Within r2SCAN meta-GGA, a Ga atom (bonded to 4 O; 3.17 Å from the defect) at interstitial H (charge +1; as a hydroxyl; nearest metals Ga at 2.3 Å, Ga at 2.6 Å, In at 2.7 Å, Zn at 3.0 Å and Ga at 3.2 Å) in a-In–Ga–Zn–O with cation ratio In:Ga:Zn = 1:4:1 (remark: such values missed their lab check; a learned potential made the glass) is found to have a quadrupole interaction constant C_Q of the ⁷¹Ga nucleus of -17.3 MHz and an asymmetry η_Q of the quadrupole coupling tensor of 0.83.